r2SCAN+rVV10 gives the band of the bend of CH bonded to two C and Ru (mixed with the C-C stretch of CH bonded to two C and Ru; the 4th highest in wavenumber of 6 such; 2 modes per cell) at the reacting site before the step O-Ru(C5H5)(CO)2* + H2O → O-Ru(OH)(CO)2* + CpH (earlier: RuCpEt(CO)2 binds at O-H and loses Et as C2H6) on hydroxylated (101) face of α-cristobalite SiO$_2$ with 4.9 OH nm⁻² present as single silanols (1.6 nm² cell) a weight of the assigned motion in the band of 53 %.